Computed values

When a freestanding sheet of InSbSe2Te (two layers, parallel, Te over a deeper Se) is calculated with PBE+D3(BJ) (remark: doubtful), the ionization energy is 5.61 eV. We ran DFT (LDA) on a freestanding sheet of NbSe2 (two layers, turned 180°, Se over Se) and found that its WF is 5.80 eV. We ran PBE0@PBE on a freestanding sheet of HfSe2 (two layers, parallel, Se over Hf) and found that its ionization energy is 6.25 eV. We ran DFT (LDA) on a sheet of PbGeSe2Te (two layers, turned 180°, Se over Te) (remark: doubtful) and found that its WF is 5.95 eV. When FeRuCo3Ni3 (space group #25) (2 + 2 superlattice) is calculated with PET-OMat-S (machine-learned potential), the bulk modulus is 175 GPa. When Pt3PdGe4 (space group #6) is calculated with AM05 (remark: doubtful: it includes the strain energy of another functional's geometry), the formation enthalpy is -0.46 eV per atom. We ran DFT-PBEsol on Ti2MoWSe2S2 (space group #156) (1 + 1 superlattice) and found that its V/N is 15.1 Å³ per atom. We ran GFN1-xTB (tight binding) on CuAu-ordered Ga2AsP (space group #115) (1 + 1 superlattice) and found that its bulk modulus is 63 GPa. We ran PBEsol+D3(BJ) on a freestanding sheet of GeSSe (two layers, parallel, Se over Se) and found that its calculated band gap E_g is 0.00 eV. When MgCd3Se2S2 (space group #35) (1 + 1 superlattice) is calculated with WC, the hole effective mass (harmonic mean over directions) is 0.314 m_0. When In2Ga2P2SbAs (space group P3m1) (1 + 1 superlattice) is calculated with PET-MAD-S 1.6 (machine-learned potential), the V/N is 25.7 Å³ per atom. We ran DFT-PBE on TaVNb2As2P2 (space group #25) (1 + 1 superlattice) and found that its V/N is 16.4 Å³ per atom.